According to GFN1-xTB (tight binding), ordered Sn0.2Si0.8C in #44 (remark: doubtful) has a harmonic mean of the directional hole effective masses of 0.832 m_0.
According to revPBE, Zn2SO(110) surface in #123 (t_film = 4.7 Å) has an ionisation energy of 5.6 eV.
According to PET-OMat-S (machine-learned potential), zinc-blende Si0.5Sn0.5 has a K0 of 52 GPa.
According to DFT-LDA, a sheet of NbMoS4 in C2/m (2 layers) has a D(E) averaged from about 0.2 eV below to about 0.2 eV above EF of 0.500 states/eV per atom.
According to GGA-PBE, CoNiB in #46 has a volume per atom of 9 Å^3/atom.
According to r²SCAN, MoW2O9 in #164 (remark: doubtful) has an average electron effective mass of 0.25 m_0.
According to GGA-PBEsol, ordered Hf0.5Zr0.5O2(001) surface in #14 (t_film = 10.8 Å) has a conduction band minimum below the vacuum level of 3.2 eV.
At the GGA-PBE level, A15 Ta3Ge in #223 (remark: doubtful) shows a D(E) averaged from about 0.4 eV below to about 0.4 eV above EF of 0.895 states/eV per atom.